{"formula": "rhombohedral CrSe2", "sg": "R3m, no. 160", "xc": "r2SCAN+rVV10", "energy per unit area required to peel a layer from the bulk [meV/Å^2]": 21.3, "energy cost per atom of exfoliating a layer [meV/atom]": 67, "monolayer ionization energy [eV]": 5.95, "electron affinity EEA of the free-standing monolayer [eV]": 5.43}
{"formula": "hexagonal VS2", "sg": "P63mc, no. 186", "xc": "r2SCAN+rVV10", "energy per unit area required to peel a layer from the bulk [meV/Å^2]": 21.7, "energy cost per atom of exfoliating a layer [meV/atom]": 63, "monolayer ionization energy [eV]": 6.30, "electron affinity EEA of the free-standing monolayer [eV]": 5.82}
{"formula": "rhombohedral Zr3NbTe8", "sg": "R-3m, no. 166", "xc": "r2SCAN+rVV10", "energy per unit area required to peel a layer from the bulk [meV/Å^2]": 19.7, "energy cost per atom of exfoliating a layer [meV/atom]": 86, "exfoliation energy from a more stable stacking [meV/Å^2]": 23.1, "single-layer electronic density of states at the Fermi energy [per eV per atom]": 0.44, "work function W of the 2D sheet [eV]": 4.90}
{"formula": "monoclinic NiTiSnSe3", "sg": "P21/m, no. 11", "xc": "r2SCAN+rVV10", "energy per unit area required to peel a layer from the bulk [meV/Å^2]": 26.5, "energy cost per atom of exfoliating a layer [meV/atom]": 82, "single-layer electronic density of states at the Fermi energy [per eV per atom]": 0.15, "VB–CB overlap (monolayer) [eV]": 0.08, "work function W of the 2D sheet [eV]": 4.50}
{"formula": "rhombohedral V2CSe2", "sg": "R-3m, no. 166", "xc": "r2SCAN+rVV10", "energy per unit area required to peel a layer from the bulk [meV/Å^2]": 23.1, "energy cost per atom of exfoliating a layer [meV/atom]": 39, "exfoliation energy from a more stable stacking [meV/Å^2]": 25.7, "single-layer electronic density of states at the Fermi energy [per eV per atom]": 0.20, "VB–CB overlap (monolayer) [eV]": 0.33}
{"formula": "C12H14AgN3O3S", "sg": "Pc", "xc": "r2SCAN+rVV10", "energy per unit area required to peel a layer from the bulk [meV/Å^2]": 21.6, "energy cost per atom of exfoliating a layer [meV/atom]": 28, "monolayer ionization energy [eV]": 5.49, "electron affinity EEA of the free-standing monolayer [eV]": 3.64}
{"formula": "triclinic In2SiS3", "sg": "P-1, no. 2", "xc": "r2SCAN+rVV10", "energy per unit area required to peel a layer from the bulk [meV/Å^2]": 21.5, "energy cost per atom of exfoliating a layer [meV/atom]": 92, "monolayer ionization energy [eV]": 5.40, "electron affinity EEA of the free-standing monolayer [eV]": 2.89}
{"formula": "monoclinic Pd3VTe8", "sg": "C2/m, no. 12", "xc": "r2SCAN+rVV10", "energy per unit area required to peel a layer from the bulk [meV/Å^2]": 34.7, "energy cost per atom of exfoliating a layer [meV/atom]": 161, "exfoliation energy from a more stable stacking [meV/Å^2]": 35.3, "single-layer electronic density of states at the Fermi energy [per eV per atom]": 0.49, "work function W of the 2D sheet [eV]": 4.90}
{"formula": "monoclinic TlBiSnS3", "sg": "P21/m, no. 11", "xc": "r2SCAN+rVV10", "energy per unit area required to peel a layer from the bulk [meV/Å^2]": 35.8, "energy cost per atom of exfoliating a layer [meV/atom]": 98, "exfoliation energy without layer relaxation [meV/Å^2]": 44.6, "monolayer ionization energy [eV]": 4.99}
{"formula": "Tl2SnAs2O6", "sg": "P-3m1", "xc": "r2SCAN+rVV10", "energy per unit area required to peel a layer from the bulk [meV/Å^2]": 21.7, "energy cost per atom of exfoliating a layer [meV/atom]": 53, "exfoliation energy from a more stable stacking [meV/Å^2]": 28.0}
{"formula": "triclinic NiRh2F12", "sg": "P-1, no. 2", "xc": "r2SCAN+U+rVV10", "energy per unit area required to peel a layer from the bulk [meV/Å^2]": 18.2, "energy cost per atom of exfoliating a layer [meV/atom]": 28, "monolayer ionization energy [eV]": 8.94, "electron affinity EEA of the free-standing monolayer [eV]": 8.55}
{"formula": "monoclinic CdSn2O2Br2", "sg": "C2/m, no. 12", "xc": "r2SCAN+rVV10", "energy per unit area required to peel a layer from the bulk [meV/Å^2]": 17.4, "energy cost per atom of exfoliating a layer [meV/atom]": 58, "monolayer ionization energy [eV]": 6.13}
{"formula": "rhombohedral PtO2", "sg": "R-3m, no. 166", "xc": "r2SCAN+rVV10", "energy per unit area required to peel a layer from the bulk [meV/Å^2]": 27.1, "energy cost per atom of exfoliating a layer [meV/atom]": 76, "exfoliation energy from a more stable stacking [meV/Å^2]": 30.1}
{"formula": "monoclinic CaNb2F12", "sg": "C2, no. 5", "xc": "r2SCAN+rVV10", "energy per unit area required to peel a layer from the bulk [meV/Å^2]": 13.4, "energy cost per atom of exfoliating a layer [meV/atom]": 20, "exfoliation energy from a more stable stacking [meV/Å^2]": 13.9, "monolayer ionization energy [eV]": 10.92}
{"formula": "monoclinic RhBi2", "sg": "C2/m, no. 12", "xc": "r2SCAN+rVV10", "energy per unit area required to peel a layer from the bulk [meV/Å^2]": 43.9, "energy cost per atom of exfoliating a layer [meV/atom]": 177, "single-layer electronic density of states at the Fermi energy [per eV per atom]": 0.47, "work function W of the 2D sheet [eV]": 3.82, "monolayer thickness between outermost atomic centers [angstrom]": 3.83}
{"formula": "monoclinic Ga2ZrF6", "sg": "C2/m, no. 12", "xc": "r2SCAN+rVV10", "energy per unit area required to peel a layer from the bulk [meV/Å^2]": 15.9, "energy cost per atom of exfoliating a layer [meV/atom]": 47, "monolayer ionization energy [eV]": 6.62, "electron affinity EEA of the free-standing monolayer [eV]": 2.23, "monolayer thickness between outermost atomic centers [angstrom]": 5.00}
{"formula": "tetragonal SrSnF4", "sg": "P4/nmm, no. 129", "xc": "r2SCAN+rVV10", "energy per unit area required to peel a layer from the bulk [meV/Å^2]": 20.5, "energy cost per atom of exfoliating a layer [meV/atom]": 31, "monolayer ionization energy [eV]": 6.00}
{"formula": "monoclinic PdCl2", "sg": "P21/c, no. 14", "xc": "r2SCAN+rVV10", "energy per unit area required to peel a layer from the bulk [meV/Å^2]": 17.2, "energy cost per atom of exfoliating a layer [meV/atom]": 71, "monolayer ionization energy [eV]": 6.69, "electron affinity EEA of the free-standing monolayer [eV]": 5.49}
{"formula": "monoclinic CuAsO4", "sg": "C2/m, no. 12", "xc": "r2SCAN+rVV10", "energy per unit area required to peel a layer from the bulk [meV/Å^2]": 25.8, "energy cost per atom of exfoliating a layer [meV/atom]": 69, "exfoliation energy without layer relaxation [meV/Å^2]": 31.3, "monolayer ionization energy [eV]": 8.42}
{"formula": "trigonal Ge2As2Se5", "sg": "P-3m1, no. 164", "xc": "r2SCAN+rVV10", "energy per unit area required to peel a layer from the bulk [meV/Å^2]": 20.3, "energy cost per atom of exfoliating a layer [meV/atom]": 29, "monolayer ionization energy [eV]": 5.08, "electron affinity EEA of the free-standing monolayer [eV]": 4.46}
{"formula": "monoclinic KH7C3O3", "sg": "C2/m, no. 12", "xc": "r2SCAN+rVV10", "energy per unit area required to peel a layer from the bulk [meV/Å^2]": 12.4, "energy cost per atom of exfoliating a layer [meV/atom]": 12, "monolayer ionization energy [eV]": 5.04, "electron affinity EEA of the free-standing monolayer [eV]": 0.64}
{"formula": "rhombohedral PbBi2Te4", "sg": "R-3m, no. 166", "xc": "r2SCAN+rVV10", "energy per unit area required to peel a layer from the bulk [meV/Å^2]": 18.7, "energy cost per atom of exfoliating a layer [meV/atom]": 46, "monolayer ionization energy [eV]": 5.60}
{"formula": "monoclinic ZrTeSe4", "sg": "C2/m, no. 12", "xc": "r2SCAN+rVV10", "energy per unit area required to peel a layer from the bulk [meV/Å^2]": 18.2, "energy cost per atom of exfoliating a layer [meV/atom]": 80, "monolayer ionization energy [eV]": 5.86}
{"formula": "trigonal Ba3Sr2Mg2Au4", "sg": "P-3m1, no. 164", "xc": "r2SCAN+rVV10", "energy per unit area required to peel a layer from the bulk [meV/Å^2]": 36.9, "energy cost per atom of exfoliating a layer [meV/atom]": 65, "single-layer electronic density of states at the Fermi energy [per eV per atom]": 0.69, "work function W of the 2D sheet [eV]": 2.73, "monolayer thickness between outermost atomic centers [angstrom]": 16.50}